DFT results

Q: What does r2SCAN meta-GGA give for Si: the Si(001) surface with 2 As, 1 P and 1 H added, structure 6ce82b?
A: The energy from the start is -4.22 eV.